DFT results

We ran rMS-RPBEl on a tin-on-gallium substitution in GaY4TeSe2 in P2/m (1 in 4) and found that its density of states within about 0.4 eV of the Fermi energy is 0.360 states/eV per atom. We ran DFT-PBEsol on Ta substituting for W in Sc2W2C3 in P-1 (1 in 10) and found that its density of states within about 0.4 eV of the Fermi energy is 0.332 states/eV per atom. When PdRuZr4 in P4/mmm is calculated with DFT (LDA), the density of states within about 0.4 eV of the Fermi energy is 0.854 states/eV per atom. We ran DFT-PBEsol on Ag3Au12Cr in P4/mmm and found that its density of states within about 0.4 eV of the Fermi energy is 0.371 states/eV per atom, its spin polarization near the Fermi level is 10.07 % and its largest local spin magnetic moment μ_spin is 3.685 μ_B. We ran DFT (LDA) on a neutral interstitial lithium atom in Zn2IrMgO6 in R3 (40-atom cell) and found that its density of states within about 0.4 eV of the Fermi energy is 0.532 states/eV per atom. When an iridium-on-silicon substitution (site 1 of 3) in Mg9Si5 in P6_3/m (1 in 10) is calculated with PBEsol+SOC, the density of states within about 0.4 eV of the Fermi energy is 0.296 states/eV per atom. When a molybdenum-on-hafnium substitution in AlHf2Ge4 in P-4m2 (1 in 8) is calculated with DFT-PBEsol, the density of states within about 0.4 eV of the Fermi energy is 0.288 states/eV per atom. We ran SOGGA11 on Pd substituting for In in Ti2InN in P63/mmc (1 in 8) and found that its density of states within about 0.4 eV of the Fermi energy is 0.561 states/eV per atom. When a neutral carbon monovacancy (site 1 of 3) in TaHf4C5 in R-3m (30-atom cell) is calculated with revTPSS, the density of states within about 0.4 eV of the Fermi energy is 0.223 states/eV per atom. We ran DFT-PBEsol on a titanium-on-bismuth substitution (site 2 of 2) in monoclinic barium bismuth oxide in C2/m (1 in 6) and found that its density of states within about 0.4 eV of the Fermi energy is 0.129 states/eV per atom. When a vanadium-on-niobium substitution in RhNb4Ti4 in I4/mmm (1 in 12) is calculated with DFT-HSE06, the density of states within about 0.4 eV of the Fermi energy is 1.010 states/eV per atom. When a neutral platinum interstitial in Pt3V2Se5Te5 in P1 (30-atom cell) is calculated with r²SCAN+rVV10, the density of states within about 0.4 eV of the Fermi energy is 0.330 states/eV per atom, the spin polarization near the Fermi level is 28.97 %, the total spin magnetic moment of the cell is 5.912 μ_B and the largest local spin magnetic moment μ_spin is 1.628 μ_B. We ran DFT-PBEsol on a gallium-on-boron substitution in CuRh5Sc2B2 in P4/mbm (1 in 8) and found that its density of states within about 0.4 eV of the Fermi energy is 0.502 states/eV per atom. We ran DFT-PBEsol on a vanadium-on-tellurium substitution (site 2 of 2) in weberite-type Ag2Te2O7 (1 in 8) and found that its density of states within about 0.4 eV of the Fermi energy is 0.348 states/eV per atom. We ran r²SCAN+SOC on Pt5GaBi in P4/mmm and found that its density of states within about 0.4 eV of the Fermi energy is 0.395 states/eV per atom. We ran r²SCAN+rVV10 on a neutral S-on-Se antisite (site 1 of 3) in PtSSe in P3m1 (36-atom cell) and found that its density of states within about 0.4 eV of the Fermi energy is 0.076 states/eV per atom. When CuNi3Ca2Si2 in P3m1 is calculated with DFT-r2SCAN, the density of states within about 0.4 eV of the Fermi energy is 0.478 states/eV per atom. We ran DFT-r2SCAN on a neutral zirconium interstitial in ZrSc6Se8 in I4/mmm (30-atom cell) and found that its density of states within about 0.4 eV of the Fermi energy is 0.493 states/eV per atom. We ran DFT-r2SCAN on N substituting for C in La5Pb3C in P63/mcm (1 in 4) and found that its density of states within about 0.4 eV of the Fermi energy is 0.725 states/eV per atom. We ran DFT-PBEsol on an aluminum-on-tin substitution (6-fold site) in Sn4Au2NiPd in P2/m (1 in 16) and found that its density of states within about 0.4 eV of the Fermi energy is 0.416 states/eV per atom. We ran r²SCAN+rVV10 on a bismuth-on-sulfur substitution (next to 2 Mo and 1 Nb) in Mo3NbS3Se5 in Cm (1 in 6) (remark: doubtful: the average over energy may be far from the value at the Fermi level itself, and can even change the other way) and found that its density of states within about 0.4 eV of the Fermi energy is 0.255 states/eV per atom. When Hf substituting for Zr in ZrAgIn2 in P4/mmm (1 in 8) is calculated with DFT-r2SCAN, the density of states within about 0.4 eV of the Fermi energy is 0.368 states/eV per atom. We ran DFT-r2SCAN on a zirconium-on-platinum substitution in orthorhombic platinum monosilicide (1 in 16) and found that its density of states within about 0.4 eV of the Fermi energy is 0.281 states/eV per atom. We ran DFT-r2SCAN on a chlorine-on-oxygen substitution (1-fold site) in YBaP2O8 in P-3m1 (1 in 24) and found that its density of states within about 0.4 eV of the Fermi energy is 0.664 states/eV per atom. When InTi2 in P6_3/mmc is calculated with DFT (LDA), the density of states within about 0.4 eV of the Fermi energy is 1.305 states/eV per atom. We ran DFT-r2SCAN on neutral silicon on the cobalt site in AlCo2Si in Fm-3m (32-atom cell) and found that its density of states within about 0.4 eV of the Fermi energy is 0.209 states/eV per atom, its spin polarization near the Fermi level is 41.49 %, its total spin magnetic moment of the cell is 9.864 μ_B and its largest local spin magnetic moment μ_spin is 0.800 μ_B. When Cu2CdGeSeTe3 in Cm is calculated with DFT (LDA), the density of states within about 0.4 eV of the Fermi energy is 0.141 states/eV per atom. We ran DFT-PBEsol on PdCoSi4 in R-3m and found that its density of states within about 0.4 eV of the Fermi energy is 0.204 states/eV per atom. When PaP2 in P4/nmm is calculated with DFT-PBEsol, the density of states within about 0.4 eV of the Fermi energy is 0.697 states/eV per atom. When Bi substituting for Te (site 6 of 7) in Zr3TiSeTe7 in P3m1 (1 in 21) is calculated with DFT-PBEsol, the density of states within about 0.4 eV of the Fermi energy is 0.489 states/eV per atom. We ran DFT-r2SCAN on a sulfur-on-selenium substitution in ScYSe2 in R-3m (1 in 14) and found that its density of states within about 0.4 eV of the Fermi energy is 0.503 states/eV per atom. When a neutral nitrogen monovacancy in niobium(III) nitride in P-62m (36-atom cell) is calculated with DFT-r2SCAN, the density of states within about 0.4 eV of the Fermi energy is 0.231 states/eV per atom.